Simulation summary

Within r2SCAN, CeAm2O6 in P-3m1 is found to have a real part ε1 of the complex permittivity for 633 nm light of 2.8 and an imaginary part of the dielectric constant at a wavelength of 633 nm of 1.5.
Within r2SCAN, Au7Bi2 in R-3m is found to have a real part ε1 of the complex permittivity for 633 nm light of -8.3 and an imaginary part of the dielectric constant at a wavelength of 633 nm of 23.
Within r2SCAN, LaNiRhSnP in P4/nmm is found to have a real part ε1 of the complex permittivity for 633 nm light of 3.2 and an imaginary part of the dielectric constant at a wavelength of 633 nm of 19.
Within r2SCAN, La2Mg4CuAu in Amm2 is found to have a real part ε1 of the complex permittivity for 633 nm light of -12 and an imaginary part of the dielectric constant at a wavelength of 633 nm of 23.
Hf3ZrSb2P2 in P3m1 was studied in r2SCAN, where its real part ε1 of the complex permittivity for 633 nm light equals 3.3 and its imaginary part of the dielectric constant at a wavelength of 633 nm equals 14.
SmMgPd in P6̄2m was studied in r2SCAN, where its real part ε1 of the complex permittivity for 633 nm light equals -8.5 and its imaginary part of the dielectric constant at a wavelength of 633 nm equals 17.
LaIn2Ge in P4mm was studied in r2SCAN, where its real part ε1 of the complex permittivity for 633 nm light equals 4.1 and its imaginary part of the dielectric constant at a wavelength of 633 nm equals 27.
Within r2SCAN, La3RuTl in P63/m is found to have a real part ε1 of the complex permittivity for 633 nm light of -3.8 and an imaginary part of the dielectric constant at a wavelength of 633 nm of 17.